formula & space group & functional & enthalpy of formation [eV/atom] \\
\hline
As2 Cu1 Li2 Sc1 & P3m1, no. 156 & r2SCAN meta-GGA & -0.9 \\